Simulation summary

At the BEEF-vdW, on RPBE's structures level, a (001)-oriented surface of Co<sub>3</sub>IrGe<sub>6</sub>Te<sub>2</sub> in P1 (slab: large) shows a H adsorption energy (BEEF-vdW) of -0.12 eV, a S adsorption energy (BEEF-vdW) of -0.11 eV and a BEEF-vdW adsorption energy difference (H minus S) of -0.01 eV. At the r2SCAN+rVV10 level, Li4UO5 in I4/m shows a total magnetic moment per atom of 0.00 μB per atom. According to r2SCAN meta-GGA, Bi<sub>11</sub>PtTa<sub>3</sub>MoO<sub>28</sub> in P1 has a shear modulus of 48 GPa and a modulus of elasticity in tension of 121 GPa. According to r2SCAN meta-GGA, La3SnC in Pnma has a calculated energy gap of 0.00 eV. At the r2SCAN+rVV10 level, Cu2HgSnTe2S2 in #5 shows a shear modulus of 22 GPa and a modulus of elasticity in tension of 58 GPa. At the r2SCAN+rVV10 level, RhAsSe in P213 shows a theoretical density of 8.10 g/cm^3, an energy above the lowest-energy combination of other phases of 10 meV/atom and a cohesive energy E<sub>c</sub> of 4.54 eV per atom. Experiment gives RhAsSe (pyrite type, Pa-3) a density of 8.16 g/cm³ (298 K, X-ray density). At the r2SCAN+rVV10 level, a (103)-oriented surface of ordered Mg<sub>0.5</sub>Zn<sub>0.5</sub>Te in I-42d shows a specific surface energy of 0.57 J/m². At the r2SCAN meta-GGA level, Bi<sub>6</sub>TiF<sub>22</sub> in P-1 shows a theoretical density of 6.45 g/cm^3, an energy above the lowest-energy combination of other phases of 40 meV/atom and a cohesive energy E<sub>c</sub> of 4.06 eV per atom. At the r2SCAN meta-GGA level, a (20-21)-oriented surface of IrB (iridium monoboride) in P-6m2 shows a specific surface energy of 2.07 J/m². At the r2SCAN meta-GGA level, Sc3Hf2Sn3 in P63/mcm shows a shear modulus of 55 GPa and a modulus of elasticity in tension of 139 GPa. According to r2SCAN meta-GGA, LaO (lanthanum monoxide) in P3m1 has a ΔE<sub>f</sub> of -3.04 eV per atom. According to r2SCAN meta-GGA, an interstitial H atom (H<sub>i</sub>) in Ru<sub>2</sub>Al<sub>2</sub>Si in I4mm has an E<sub>bind</sub> (single H interstitial) of -1.01 eV, a ΔV<sub>rel</sub>(H_i) of 4.7 Å³ and a ΔM<sub>tot</sub> of the cell on adding one H atom of 1.03 μB.